{"formula": "tetragonal perovskite KNbO3", "xc": "LDA", "wavenumber of the lowest-lying optical phonon at the Brillouin zone centre (negative if imaginary) [cm^-1]": -91.95, "average ε∞": 5.993, "static refractive index n(0) averaged over directions": 2.448, "ne − no": -0.140, "observed": "KNbO3 (Amm2): electronic permittivity 4.5 (single crystal, at 1060 nm, square of refractive index at 1.06 um), refractive index 2.33 (at 633 nm); KNbO3 (orthorhombic, Amm2): size of the birefringence 0.1323 (single crystal, at 1064 nm)"}
{"formula": "HfTaSi2", "sg": "P4/mmm", "xc": "GGA-PBEsol", "wavenumber of the lowest-lying optical phonon at the Brillouin zone centre (negative if imaginary) [cm^-1]": 61.58}
{"formula": "C", "case": "nanosheet, in-plane uniaxial ε = -1%, ⊥ shortest lattice translation", "xc": "MACE-MPA-0 (machine-learned potential)", "wavenumber of the lowest-lying optical phonon at the Brillouin zone centre (negative if imaginary) [cm^-1]": 707.8}
{"formula": "CdHg2Zn2S5", "sg": "Imm2", "xc": "PET-MAD-S 1.6 (machine-learned potential)", "wavenumber of the lowest-lying optical phonon at the Brillouin zone centre (negative if imaginary) [cm^-1]": 24.15}
{"formula": "SnCdTe2", "sg": "P4/mmm", "xc": "r²SCAN", "wavenumber of the lowest-lying optical phonon at the Brillouin zone centre (negative if imaginary) [cm^-1]": 23.20}
{"formula": "TaVN2", "sg": "P3m1", "xc": "PET-OMat-S (machine-learned potential)", "remark": "doubtful: it relaxed to a cell whose proportions differ from the given one's by over 8%", "wavenumber of the lowest-lying optical phonon at the Brillouin zone centre (negative if imaginary) [cm^-1]": 108.6}
{"formula": "RuCo2Ni2Si10", "sg": "R-3m", "xc": "SevenNet-0 (machine-learned potential)", "wavenumber of the lowest-lying optical phonon at the Brillouin zone centre (negative if imaginary) [cm^-1]": 41.90}
{"formula": "MgAu4S6", "sg": "R-3m", "xc": "PET-MAD-S 1.6 (machine-learned potential)", "wavenumber of the lowest-lying optical phonon at the Brillouin zone centre (negative if imaginary) [cm^-1]": -60.92}